Calculated properties

According to r²SCAN+rVV10, a neutral Y atom on Ga's site in clean GaN(11-20) (1.14 nm² cell) has a Bader partial charge on yttrium in the outermost atomic layer of 2.03 e, a Bader charge of Y in the second atomic layer of 2.01 e, a net atomic charge of Y from Bader analysis, third layer of 2.00 e, a QTAIM charge of the Y atom in the fourth atomic layer of 2.00 e and a net atomic charge of Y from Bader analysis, fifth atomic layer of 2.00 e.

According to r²SCAN+rVV10 on rev-vdW-DF2 geometries, an ordered monolayer of the silanetriol C12H25F3O3Si (O-H* + R-Si(OH)3 → O-Si(OH)2R* + H2O, R = 12,12,12-trifluorododecyl) on β-Si3N4(0001) (6.0 OH/nm², 6.0 NH/nm²) (packing density 4 molecules/nm², 2 per supercell) (remark: not checked against measurements; the silanes aren't cross-linked; the uncoated surface has a lower, rebuilt form) has a reaction energy per molecule relative to the uncoated surface and gas-phase molecules (negative = favorable) of -1.20 eV.

At the level of a mean-field microkinetic model on RPBE//rev-vdW-DF2 (worse than guessing on published processes), Mo5Si3-on-Mo5Si3(110) thermal ALD (Si-terminated starting surface, MoBr4 pulse then SiH2Cl2 pulse) (doses: 10 Pa for 2 s then 100 Pa for 10 s, with 5 s purges) (remark: this model missed its lab check; growth from the precursor alone may be false; some by-products' volatility is assumed) shows a minimum ALD-window substrate temperature (50–400 °C scanned) of 350 °C and a T_max of the ALD window (temperature scan from 50 to 400 °C) of 375 °C.

At the HSE level, the C_{B}–Mg_{B} center in h-BN [P6_3/mmc, no. 194] (at the measured lattice, charge -1, spin 1/2, about C1 symmetry, nucleus: N with 1 C at 1.43 Å and 2 B at 1.44 to 1.51 Å, 1.43 Å from the atom with the most spin) (remark: this charge is never the stable one) shows an isotropic ¹⁴N hfcc of -5.79 MHz, a ¹⁴N dipolar HFCC A_dip (A∥ = A_iso + 2A_dip) of 0.38 MHz, a quadrupolar coupling constant CQ for nitrogen-14 of 2.33 MHz, an asymmetry parameter η of 0.20, a Voronoi atomic spin population ρ of 0.012 electrons and a s-orbital spin population in the atom's PAW sphere of -0.002 electrons.

At the RPBE on r²SCAN geometries level, Co on Si's site in MoSi2 [I4/mmm] (rich limits set by the pure elements or spontaneous vacancies, ignoring other compounds) (remark: not checked against measurements; may not be converged with the cell's size) shows a heat of solution of bulk cobalt at the Mo-rich limit of 1.26 eV and a heat of solution of bulk cobalt at the Si-rich limit of 1.95 eV.

At the DD-r²SCAN level, N_{O} in θ-Al2O3 [C2/m, no. 12] (O site surrounded by 3 Al atoms averaging 1.79 Å away, m_tot(q = 0) = 1 μB, m_tot(q = -1) = 0 μB, q = -1 not in its ground-state configuration) shows a (-1/0) thermodynamic transition level above the valence band edge of 4.59 eV and a (-1/0) thermodynamic transition level below the conduction band edge of 4.06 eV.

According to HSE06 ΔSCF on r²SCAN geometries, an O atom (of a hydroxyl; neighbours Zn at 1.97 Å (which has 4 O), Zn at 2.06 Å (4 O), Ga at 2.10 Å (5 O); H at 0.984 Å; 0.98 Å from the defect) at interstitial H (charge +1; as a hydroxyl; nearest metals Zn at 2.3 Å, Zn at 2.5 Å, Ga at 2.7 Å, Ga at 3.0 Å and In at 3.0 Å) in amorphous InGaZnO4 quenched at 270 K/ps (remark: a learned potential made the glass; without the cell's charged background, about 0.2 eV higher per unit of positive charge) has an O 1s XPS binding energy shift vs. the mean over O atoms in the defect-free film of 1.51 eV.

At the HSE level, O_{i} in ZnO (spin-polarized, total moment 1 μB at charge state +1 and 0 μB at charge state 0) (remark: such values missed their lab check) shows a ħω_eff, charge state q = +1, along the +1/0 configuration coordinate of 29 meV, a reorganization energy in charge state 0, from the optimized geometry of charge state +1 of 1.31 eV, a dimensionless Huang–Rhys coupling constant S for the defect relaxing in charge state 0 from its charge +1 geometry of 36 and a ħω_eff, charge state q = 0, along the +1/0 configuration coordinate of 34 meV.